PBEsol on rescaled r2SCAN geometries run on titanium disilicide in #70, I at an interstitial site (I(i)), I takes a site of Si and pushes that atom out, under 1 bar of I2, if no compound forms (remark: not checked against measurements; the small cell strains the interstitial, raising its energy) finished: log10 of the equilibrium concentration of dissolved I in atoms per host atom at 100 °C = -65.9, log10 of the equilibrium concentration of dissolved I in atoms per host atom at 400 °C = -38.9, log10 of the equilibrium concentration of dissolved I in atoms per host atom at 800 °C = -26.3
r2SCAN+rVV10 on rescaled r2SCAN geometries run on tantalum mononitride in #187, I at an interstitial site (I(i)), I takes a site of N and pushes that atom out, under 1 bar each of HI and H2, if no compound forms (remark: not checked against measurements; the small cell strains the interstitial, raising its energy) finished: log10 of the equilibrium concentration of dissolved I in atoms per host atom at 100 °C = -223.0, log10 of the equilibrium concentration of dissolved I in atoms per host atom at 400 °C = -126.2, log10 of the equilibrium concentration of dissolved I in atoms per host atom at 800 °C = -81.2